Computed values

hydroxylated monoclinic HfO2(-111), with 2.3 terminal OH and 2.3 bridging OH per nm², reaction O-H* + MoO2Cl2 → O-MoO2Cl* + HCl at a full inhibitor layer of (dimethylamino)trimethylsilane (bound by SiMe3(NMe2) + H* → SiC3H9* + C2H7N; 3.1 per nm²), less one molecule per cell,, 1.31 nm² cell | rev-vdW-DF2//r2SCAN+rVV10 (remark: not checked against measurements; the reference layer relaxed to a lower form) | reaction energy from the separated reactants to the adsorbed products -0.81 eV | overall reaction energy, separated reactants to separated products -0.57 eV
bare (110) face of tungsten, reaction C8H10N* + H2O → PhNMe2 + OH* at a full inhibitor layer of N,N-dimethylaniline (bound by PhNMe2 → C8H10N* + ½ H2; 2.0 per nm²), 1.48 nm² supercell | r2SCAN+rVV10 (remark: this method missed its lab check on layers' densities and losses) | reaction energy from the separated reactants to the adsorbed products -0.26 eV | overall reaction energy, separated reactants to separated products 1.77 eV | product desorption energy 2.03 eV
amorphous SiO2 with 4.1 OH per nm², reaction O-[C6H15Si]* + HfCl4 → O-HfCl3* + [C6H15Si]Cl at a full inhibitor layer of (tert-butyl)(dimethylamino)dimethylsilane (bound by SiMe2(tBu)(NMe2) + H* → SiC6H15* + C2H7N; 2.1 per nm²), less one molecule per cell,, 1.45 nm² cell, gas at 10 Pa | transition-state theory on ωB97M-V//r2SCAN+rVV10 (remark: not checked against measurements; one patch of a glass that a learned potential made; the slab has a lower form; with estimated vibrations) | log₁₀ of the net reaction rate per surface site (s⁻¹) at 150 °C, side reactions ignored -13.8 | log₁₀ of the net reaction rate per surface site (s⁻¹) at 250 °C, side reactions ignored -10.0 | log₁₀ of the net reaction rate per surface site (s⁻¹) at 350 °C, side reactions ignored -8.6
Si(110):H with one Si–H bond per top-layer atom, reaction Si-H* + Si3H8 → Si-SiH3* + SiH3(SiH3), 1.25 nm² surface unit cell, gas-phase pressure of 10 Pa | transition-state theory on r2SCAN+rVV10 (remark: this method missed its lab check on sticking probabilities) | Ea(from adsorbed state, 250 °C) in the Arrhenius rate law 2.29 eV | log10 of the pre-exponential factor for the reaction from the adsorbed state in s⁻¹ at 250 °C 11.7 | log10 of the rate constant from the adsorbed state in s⁻¹ at 250 °C -10.4 | log10(k_rev/s⁻¹) at 250 °C -10.9 | log10 of the reactive uptake coefficient at 250 °C -24.6
a-Al2O3 with an OH site density of 7.2 sites/nm², reaction GaCl3 → GaCl2* + Cl* at a full inhibitor layer of aniline (bound by aniline + OH* → C6H6N* + H2O; 4.5 per nm²), 1.11 nm² surface unit cell, gas-phase pressure of 10 Pa | transition-state theory on optB88-vdW//r2SCAN+rVV10 (remark: not checked against measurements; in the adsorbed product the ligand only bridges to the surface; one patch of a glass that a learned potential made; the product can fall back, so it assumes a further step that takes 1 s; the slab has a lower form; with estimated vibrations) | log₁₀ of the net reaction rate per surface site (s⁻¹) at 150 °C, side reactions ignored -15.6 | log₁₀ of the net reaction rate per surface site (s⁻¹) at 250 °C, side reactions ignored -15.3 | log₁₀ of the net reaction rate per surface site (s⁻¹) at 350 °C, side reactions ignored -15.0
bare Ru(0001), reaction RuO4 → RuO3* + O* at a full inhibitor layer of 1-octanethiol (bound by OctSH → C8H17S* + ½ H2; 5.7 per nm²), 1.57 nm² cell, gas at 10 Pa | transition-state theory on rev-vdW-DF2//r2SCAN+rVV10 (remark: not checked against measurements; from a constrained structure, not a true saddle; the adsorbed precursor is ionized, so this holds only at about one per cell; the inhibitors move aside, over an unknown barrier; the rate leaves out the wait in a deeper state, so may be far too fast; the top may be a constrained point on the way into the layer; with estimated vibrations) | Ea(from adsorbed state, 250 °C) in the Arrhenius rate law 1.01 eV | log10 of the rate constant from the adsorbed state in s⁻¹ at 250 °C 2.3
bare TiN(100), Mo(CO)6 adsorbed on a full inhibitor layer of butanoic acid (bound by nPrCOOH → C4H7O2* + ½ H2; 5.6 per nm²), 1.78 nm² cell | r2SCAN+rVV10 | shortest distance from the molecule's O to an inhibitor's H 2.53 Å | h(Mo) of the precursor above the uppermost heavy atom of the unperturbed layer 2.8 Å | net charge of the adsorbed molecule by Bader charge analysis -0.04 e
bare (100) face of copper, reaction C4H9S* → C4H9* + S* at a full inhibitor layer of butanethiol (bound by BuSH → C4H9S* + ½ H2; 5.9 per nm²), 1.01 nm² supercell | r2SCAN+rVV10 | Bader charge on the reacting Cu atom in the transition state 0.14 e | Bader charge on the reacting C atom in the transition state -0.07 e | Bader charge on the reacting S atom in the transition state -0.67 e